Calculated properties

Ba$_{2}$MgF$_{6}$ in No. 164 / r²SCAN0 / calculated bandgap: 10.88 eV
NbWSi in No. 62 / DFT (PBE) / calculated bandgap: 0.00 eV
lithium indium sulfide in No. 6 / DFT (r2SCAN) / density: 3.39 g/cc / E$_{hull}$ (compound itself excluded from the hull): 28 meV atom⁻¹ / cohesive energy of the solid: 3.58 eV/atom; vs observed: LiInS2 (Pna21): density = 3.44 g/cm³ (single crystal, annealed, rose-coloured)
HfCuGe in No. 62 / DFT (r2SCAN) / volume per atom: 15.7 Å³ per atom
GaAlS$_{2}$ in No. 19 / DFT (r2SCAN) / calculated E$_{g}$ (direct): 2.38 eV
Lu$_{3}$C$_{4}$ in No. 123 / DFT (r2SCAN) / calculated bandgap: 0.00 eV
VReB2 in P21/c / DFT (PBE) / density: 11.22 g/cc / E$_{hull}$ (compound itself excluded from the hull): 35 meV atom⁻¹ / cohesive energy of the solid: 7.01 eV/atom / electronic density of states at the Fermi level N(E$_{F}$): 0.38 per eV per atom
MnTcI$_{2}$Br$_{4}$ in No. 5 / r²SCAN+U / volume per atom: 33.5 Å³ per atom
CrPtSb in No. 216 / DFT (r2SCAN) / bulk modulus B$_{0}$: 122 GPa
Ba$_{2}$ZrSnO$_{6}$ in No. 164 / HSEsol / formation energy: -2.90 eV/atom
CoZnGe in No. 44 / DFT (r2SCAN) / volume per atom: 14.1 Å³ per atom
Be(BF$_{4}$)F in No. 19 / DD-r²SCANH / calculated bandgap: 15.80 eV